DFT results

According to PBE+U, GdPd4As6 (C2/c) has a maximum local spin moment of 6.920 Bohr magnetons. According to DFT (PBE), LiCa2Ni7 (P-4m2) has a maximum local spin moment of 0.460 Bohr magnetons.